Computed values

Within DFT (r2SCAN), Fe3PdAl4 (P2/m) (remark: metallic, and in good metals electrons carry most of the heat) is found to have a bulk over shear modulus of 1.82, a longitudinal sound speed of 6.12 km/s, a transverse sound speed of 3.45 km/s, a mean sound speed of 3.83 km/s, a Debye temperature of 485 K and a minimum lattice thermal conductivity of 1.3 W/(m K).